Calculated properties

formula, space group, case, theory, result, expt.
Al6Rh4La, "P-6m2, #187", -, r2SCAN, density 6.53 g/cm³; decomposition energy (negative if stable) 145 meV/atom; cohesive energy 5.15 eV atom⁻¹; total density of states (TDOS) at EF 0.42 per eV per atom, -
wurtzite ZnS, P63mc, "temperature: 300, bands: hse06, carriers: holes, doping: 19", "AMSET (r2SCAN's bands fitted to HSE06's, with spin-orbit coupling)", "hole mobility at 300 K (AMSET) 23 cm² V⁻¹ s⁻¹; AMSET hole mobility along the second-best axis at 300 K 26 cm² V⁻¹ s⁻¹; relative contribution of polar optical phonons to hole scattering in the pure crystal at 300 K 91 %; 1/τ_POP (holes, pure crystal, 300 K) 64.1 per ps; μp from AMSET at 300 K and 10¹⁹ holes/cm³ 21 cm² V⁻¹ s⁻¹; AMSET-predicted p-type electrical conductivity at a carrier density of 10¹⁹ cm⁻³ and T = 300 K 33 S/cm", "ZnS (phase not stated): hole mobility 10 cm²/(V s) (300 K, high purity)"